Compound  Space group  Method  Result
Na2CaS3  #2  r2SCAN  E_f -1.4 eV/atom
Pa2N3F  #12  r2SCAN  b-axis hole effective mass 0.97 mₑ; hole eff. mass (12° from [101]) 1.9 mₑ; hole eff. mass (23° from [10−1]) 2.9 mₑ
ordered TlIn0.5Ga0.5Br3  #148  HSE06  computed bandgap 2.0 eV
MgTi4Ni5  #123  r2SCAN  450 nm reflectance 50 %; 550 nm reflectance 41 %; 633 nm reflectance 34 %; 650 nm reflectance 34 %
K3ZnH5  I4/mcm  r2SCAN  bulk modulus B0 18 GPa
Y2NiPt3Al2  P3m1  r2SCAN  mean Bader effective charge QB of Y 1.79 e; mean Bader effective charge QB of Ni -0.92 e; mean Bader effective charge QB of Pt -2.08 e; mean Bader effective charge QB of Al 1.78 e
Pd2AgAl8  #12  r2SCAN  plasma energy 5.16 eV; r.m.s. Fermi speed 9.02 ×10⁵ m/s; ρλ 17.7 ×10⁻¹⁶ Ω m²; lowest Drude plasma frequency 4.86 eV; maximum Drude plasma frequency 5.49 eV; electrical resistivity times electron mean free path (ρ·λ) for transport along the best axis 14.9 ×10⁻¹⁶ Ω m²
ordered Ba3Sb0.5P1.5  #11  r2SCAN+rVV10  elastic stiffness C11 45.1 GPa; elastic stiffness C12 18.2 GPa; elastic stiffness C13 21.7 GPa; elastic stiffness C22 51.0 GPa; elastic stiffness C23 23.1 GPa; elastic stiffness C33 50.6 GPa
PdTe2Se4  Cmmm  r2SCAN+rVV10  mean Bader effective charge QB of Pd 0.31 e; mean Bader effective charge QB of Te 0.44 e; mean Bader effective charge QB of Se -0.30 e
YScS3  #62  r2SCAN  n(Y 4d) per atom summed over filled states 1.7; n(Sc 3d) per atom summed over filled states 1.6; n(S 3p) per atom summed over filled states 4.8; occupied S 3p band centre relative to the VBM -2.81 eV
ScSnTe  #129  r2SCAN+rVV10  interband imaginary permittivity ε″ at 0.5 eV 30; interband imaginary permittivity ε″ at 0.75 eV 21; interband imaginary permittivity ε″ at 1 eV 9.1; interband imaginary permittivity ε″ at 1.25 eV 5.8; interband imaginary permittivity ε″ at 1.5 eV 14; interband imaginary permittivity ε″ at 2 eV 12
TiCrC  P-62m  r2SCAN  average Bader volume of Ti 8.7 Å³; average Bader volume of Cr 10.4 Å³; average Bader volume of C 11.3 Å³
TaNb4Si3  #140  r2SCAN  mean atomic volume 16 Å³ per atom
KPdSb2  #160  r2SCAN+rVV10  Pd-4d N(EF) per eV per Pd atom 0.094; Sb-5s N(EF) per eV per Sb atom 0.021; Sb-5p N(EF) per eV per Sb atom 0.41
VOF2  P1  r2SCAN+U  energy separation to the next valence band of the same spin 0.04 eV
inverse Heusler Fe2CrGa  -  r2SCAN  mean Bader effective charge QB of Fe -0.09 e; mean Bader effective charge QB of Cr 0.51 e; mean Bader effective charge QB of Ga -0.33 e